First-principles data

Compound; Space group; System; Functional; Remark; Result
Nb2InC MAX phase; P63/mmc; neutral C vacancy, 32-atom cell; DFT (PBEsol); -; "avg. 1NN radial relaxation around the defect (+ outward, − inward) -0.025 angstrom; displacement d_max of the most displaced host atom 0.043 angstrom"
SnPt₂Se₆; P3̄1m; sheet, layer count 1; rev-vdW-DF2; -; electron effective mass 0.58 mₑ
Fe₇Co₂; P3̄m1; -; DFT (PBEsol); -; total magnetic moment per atom 2.28 μB/atom
Cs2KNiF6; Fm-3m; (110) surface, 6.3 Å film; HSE06 hybrid DFT; -; theoretical electronic band gap 3.33 eV
NaLiBe₂P₂; P3̄m1; (112̄0) face, 5.5 Å slab; r2SCAN meta-GGA; -; surface energy 1.00 J/m²
Ga₆AlN₂P₅; Cm; Ge substitutional on Ga (Ge_Ga) (site 3 of 6), on 1 of 12 sublattice sites; HSE06 hybrid DFT; -; "theoretical max. energy gap near EF 1.488 eV; theoretical occupied-unoccupied gap 0.000 eV"
TaAg₈; I4/mmm; -; DFT (PBEsol); -; electronic density of states near the Fermi level (within about 0.4 eV) 0.622 states/eV per atom
HgZn₂Se₃; Cc; -; HSE06 hybrid DFT; -; theoretical electronic band gap 1.35 eV
Ti₂SiMoC₄; P3m1; B substitutional on C (B_C) (next to 1 Si and 3 Ti), on 1 of 16 sublattice sites; r2SCAN meta-GGA; -; "a 3.244 angstrom; lattice parameter c 10.94 angstrom; average nearest-neighbor distance at the 4-coordinate dopant site 2.065 angstrom; volumetric strain based on volume per atom 1.067 %"
Sc₂SbAsO₈; P1̄; -; r2SCAN meta-GGA; -; volume per atom 11.1 Å³ per atom
Cd₅Zn₂S₇; Cm; neutral missing S atom (V_S) (site 4 of 7), 28-site supercell; r2SCAN meta-GGA; -; "avg. 1NN radial relaxation around the defect (+ outward, − inward) -0.333 angstrom; displacement d_max of the most displaced host atom 0.627 angstrom"
Ru3GeSi2; P4/mmm; -; HSE06 hybrid DFT; doubtful: it includes the strain energy of another functional's geometry; enthalpy of formation -0.68 eV atom⁻¹